DFT results

* (2 0 1)-oriented Er$_{2}$Pt$_{9}$Ga$_{3}$ surface (space group C2/c, #15): DFT (r2SCAN) surface energy 1.7 J/m²
* V$_{6}$WRu (space group I4/mmm, #139): DFT (r2SCAN) mean E$_{vac}$ for a set of vacancies 3.29 eV